Task: estimate the DFT (r2SCAN) result for L21 Ru<sub>2</sub>TaAl.
Answer: formation energy per atom -0.83 eV atom⁻¹